{"formula": "the reaction Mo(PhEt)2* → Mo(cyclo[C(CHCH3)CHCHCHCHCH])(PhEt)* + H* on Mo(110) precovered with 4.6 H per nm²", "case": "1.75 nm² cell, PhEt: ethylbenzene", "xc": "RPBE//rev-vdW-DF2", "remark": "the reactant is unbound in this method, so this means little", "forward activation barrier from the adsorbed reactant [eV]": 0.31}
{"formula": "surface reaction cyclo[C(CHC)CCHCHCH](ads) → cyclo[C(CHC)CCCHCH](ads) + H(ads) on Ru(0001)", "xc": "RPBE//rev-vdW-DF2", "forward activation barrier from the adsorbed reactant [eV]": 0.67}